First-principles data

Formula; Symmetry; System; Functional; Theoretical band gap [eV]; lab value
Zn2SnGeP4; I-4; under +2.4% shear between [100] and [001]; MN15; 3.03; -
CsLuScF7; Amm2; -; HSE06; 8.29; -
H3SBr; R3m; +1.5% uniaxial strain along [1-100]; HSE06+D3; 5.67; -
AlP; P42/mnm; -; HSE06; 2.52; AlP (F-43m): band gap 2.52 eV